First-principles data

Formula & Case & Theory & Remark & Result \\
\hline
SiGe (F-43m) with N on 6.25% of the Ge sites (1.5×10²¹ cm⁻³) & ordered alloy, periodic array of neutral dopants, at the undoped r2SCAN lattice, site symmetry 3m & r²SCAN & not checked against measurements; another form is close in energy, and other methods may prefer it & mean N nearest-neighbour bond length 2.176 Å; shortest bond length around N 1.854 Å; longest N nearest-neighbor bond length 3.142 Å; N off-center displacement 0.61 Å; total magnetization per dopant atom 1 μ_B; average distance from the original host atom to its nearest neighbors before substitution 2.402 Å \\
Si3Ge (P-4m2) with N on 4.17% of the Si sites (1.5×10²¹ cm⁻³) & ordered alloy, periodic array of neutral dopants, site beside 4 Si, at the undoped r2SCAN lattice, site symmetry m & r²SCAN & not checked against measurements; another form is close in energy, and other methods may prefer it & mean N nearest-neighbour bond length 2.173 Å; shortest bond length around N 1.851 Å; longest N nearest-neighbor bond length 3.125 Å; N off-center displacement 0.59 Å; total magnetization per dopant atom 1 μ_B; average distance from the original host atom to its nearest neighbors before substitution 2.362 Å \\
N-doped 2H-WS₂ (P63/mmc) with 2.08% of S sites substituted (7.7×10²⁰ cm⁻³) & bulk layered crystal, periodic array of neutral dopants, at the undoped r2SCAN+rVV10 lattice, site symmetry 3m & r²SCAN+rVV10 & not checked against measurements & mean N nearest-neighbour bond length 2.019 Å; N off-center displacement 0.56 Å; average distance from the original host atom to its nearest neighbors before substitution 2.409 Å \\
heavily nitrogen-doped 3C-SiC (F-43m, doping concentration 1.5×10²¹ cm⁻³, 3.12% C-site substitution) & regular array of uncharged dopant atoms, r2SCAN-optimized cell of the undoped host, site point group -43m & r²SCAN & not checked against measurements & mean N nearest-neighbour bond length 1.913 Å; N off-center displacement 0.00 Å; average distance from the original host atom to its nearest neighbors before substitution 1.887 Å \\